Calculated properties

crystal	symmetry	system	theory	remark	result
Pb₆SSe₂Te₃	P1	-	DFT (PBEsol)	-	lattice parameter a 4.415 Å; b-axis length 7.639 Å; c-axis lattice parameter 11.68 Å
ordered BaSe₀.₈Te₀.₂(100) surface	Immm	7.0 Å film	HSE06 hybrid DFT	-	CBM depth below vacuum 2.21 eV
KNaLaNbO₅	P4/nmm	Ru atom occupying a Nb lattice site, 1 in 4	HSE06 hybrid DFT	-	calculated widest gap in the density of states around EF 2.828 eV; calculated electronic gap between occupied and empty levels 2.828 eV; total spin moment per cell 3 μ_B
Hf₃TiBi₂P₂	P3m1	-	HSE06 hybrid DFT	-	mean density of states in a window of roughly ±0.4 eV centred on EF 0.255 states/eV per atom
La₃GaO	Pm-3m	Cl atom occupying an O lattice site, 1 in 8	DFT (PBEsol)	-	ΔE_sub 4.20 eV
Ta₂NbCN₂	Cm	-	HSE06 hybrid DFT	-	mean density of states in a window of roughly ±0.4 eV centred on EF 0.343 states/eV per atom
Pt₅Pd	P4/mmm	-	DFT (PBEsol)	-	calculated E_gap 0.00 eV
LaAg₃Sb₂	P-3m1	neutral antisite Sb on the Ag sublattice (6-fold site), 36-atom cell, from the pure elements	DFT-LDA	doubtful: it includes the strain energy of another functional's geometry	energy of formation 1.10 eV
Hf5N4	I4/m	(100) surface, 10.6 Å film	BEEF-vdW	-	mean density of states in a window of roughly ±0.2 eV centred on EF 0.502 states/eV per atom
V₅Al₂(100) surface	C2/m	13.7 Å film	DFT-LDA	-	calculated E_gap 0.00 eV
CaNi₄AsP₂	P4/mmm	S atom occupying a P lattice site, 1 in 8	r2SCAN meta-GGA	-	mean density of states in a window of roughly ±0.4 eV centred on EF 0.604 states/eV per atom
ordered Sr₀.₅Ca₁.₅Zn	P4mm	neutral Sr monovacancy, 24-atom cell	HSE03	-	mean density of states in a window of roughly ±0.4 eV centred on EF 0.778 states/eV per atom